DFT results

Compound & Symmetry & Case & Functional & Remark & Result \\
\hline
TaSn$_4$S$_7$Se$_3$ & P3m1 & neutral tin-on-selenium antisite (site 2 of 3), 45-atom simulation cell & r²SCAN+D3(BJ) & - & near-Fermi-level density of states (DOS, window half-width ≈ 0.4 eV) 0.220 states/eV per atom \\
ZrVSe$_4$ & P2$_1$ & - & optB88-vdW & - & near-Fermi-level density of states (DOS, window half-width ≈ 0.4 eV) 0.384 states/eV per atom; spin polarization near the Fermi level 68.16 %; largest local spin magnetic moment μ$_{spin}$ 1.239 Bohr magnetons \\
CoNiAs & Pnma & neutral arsenic-on-cobalt antisite, 24-atom simulation cell & v2-sregTM & - & near-Fermi-level density of states (DOS, window half-width ≈ 0.4 eV) 0.661 states/eV per atom \\
Au4CuSn3 & P-6m2 & neutral Cu-on-Sn antisite (site 1 of 2), 32-atom cell & HSE06 hybrid DFT & - & near-Fermi-level density of states (DOS, window half-width ≈ 0.4 eV) 0.344 states/eV per atom \\
LaCuO3 & R-3c & S substituting for O, 1 in 24 & HISS & doubtful: the cell isn't fully relaxed & near-Fermi-level density of states (DOS, window half-width ≈ 0.4 eV) 0.008 states/eV per atom \\
HfSbTe & C2/m & neutral antimony vacancy, 30-atom simulation cell & GGA-PBEsol & - & near-Fermi-level density of states (DOS, window half-width ≈ 0.4 eV) 0.302 states/eV per atom \\
Ta$_2$Si & I4/mcm & tantalum-site aluminum, 1/16 substitution & GGA-PBEsol & - & near-Fermi-level density of states (DOS, window half-width ≈ 0.4 eV) 0.558 states/eV per atom \\
Ta$_2$NbSi$_3$C$_6$ & P3m1 & - & GGA-PBEsol & - & near-Fermi-level density of states (DOS, window half-width ≈ 0.4 eV) 0.217 states/eV per atom \\
YB$_6$ & Pm$\bar{3}$m & yttrium-site ruthenium, 1/8 substitution & r²SCAN+SOC & - & near-Fermi-level density of states (DOS, window half-width ≈ 0.4 eV) 0.112 states/eV per atom \\
ordered InAs$_{0.5}$Sb$_{0.5}$ & P4/nmm & arsenic-site silicon, 1/8 substitution & GGA-PBEsol & - & near-Fermi-level density of states (DOS, window half-width ≈ 0.4 eV) 0.388 states/eV per atom \\
TiAgZnIn & P4mm & indium-site tin, 1/8 substitution & r2SCAN meta-GGA & - & near-Fermi-level density of states (DOS, window half-width ≈ 0.4 eV) 0.520 states/eV per atom \\
FePd$_9$Sn$_2$ & P4/mmm & neutral palladium vacancy (site 3 of 4), 24-atom simulation cell & GGA-PBEsol & - & near-Fermi-level density of states (DOS, window half-width ≈ 0.4 eV) 0.665 states/eV per atom; spin polarization near the Fermi level -17.57 %; M$_{tot}$ per cell 8.896 Bohr magnetons; largest local spin magnetic moment μ$_{spin}$ 3.390 Bohr magnetons \\
UOs3B2 & P6/mmm & - & DFT-LDA & - & near-Fermi-level density of states (DOS, window half-width ≈ 0.4 eV) 0.898 states/eV per atom; largest local spin magnetic moment μ$_{spin}$ 0.000 Bohr magnetons \\
Ti$_3$C$_2$As & P6$_3$/mmc & carbon-site boron, 1/16 substitution & HSE06 hybrid DFT & - & near-Fermi-level density of states (DOS, window half-width ≈ 0.4 eV) 0.358 states/eV per atom \\
Si6GeSn5 & Cm & neutral Si-on-Sn antisite (site 4 of 5), 36-atom cell & r2SCAN meta-GGA & - & near-Fermi-level density of states (DOS, window half-width ≈ 0.4 eV) 0.081 states/eV per atom \\
Y$_3$CuAl$_3$ & P$\bar{1}$ & aluminum-site germanium (next to 2 Al), 1/12 substitution & N12 & - & near-Fermi-level density of states (DOS, window half-width ≈ 0.4 eV) 0.814 states/eV per atom \\
Zr$_3$AuC & Cmcm & neutral hydrogen in an interstitial position, 30-atom simulation cell & HISS & - & near-Fermi-level density of states (DOS, window half-width ≈ 0.4 eV) 0.408 states/eV per atom \\
Co$_2$FeAl & Fm$\bar{3}$m & aluminum-site gallium, 1/8 substitution & HSE06 hybrid DFT & - & near-Fermi-level density of states (DOS, window half-width ≈ 0.4 eV) 0.434 states/eV per atom; spin polarization near the Fermi level -41.34 %; M$_{tot}$ per cell 40.99 Bohr magnetons; largest local spin magnetic moment μ$_{spin}$ 3.168 Bohr magnetons \\
WO$_2$ & Pbcn & - & OFR2 & - & near-Fermi-level density of states (DOS, window half-width ≈ 0.4 eV) 0.289 states/eV per atom \\
Y2ZnAuAl4 & Pm & - & BEEF-vdW & - & near-Fermi-level density of states (DOS, window half-width ≈ 0.4 eV) 0.443 states/eV per atom \\
Sr2TiAlO6 & Fm-3m & Ba at the Sr position, 1 out of 8 & HSE06 hybrid DFT & - & near-Fermi-level density of states (DOS, window half-width ≈ 0.4 eV) 0.368 states/eV per atom \\
ordered Ga$_{0.7}$Al$_{0.3}$ & P$\bar{1}$ & - & HISS & - & near-Fermi-level density of states (DOS, window half-width ≈ 0.4 eV) 0.328 states/eV per atom \\
Pd$_3$In$_2$As & Cmc2$_1$ & - & HSE06 hybrid DFT & - & near-Fermi-level density of states (DOS, window half-width ≈ 0.4 eV) 0.357 states/eV per atom \\
HfTaNb & P3m1 & neutral hafnium-on-niobium antisite, 27-atom simulation cell & GGA-PBEsol & - & near-Fermi-level density of states (DOS, window half-width ≈ 0.4 eV) 1.269 states/eV per atom \\